{"formula": "Rb2CuAuCl2Br4", "sg": "I4/mmm", "case": "S_Br defect, substitution level 1/12", "xc": "HSE06", "substitution energy [eV]": 1.87}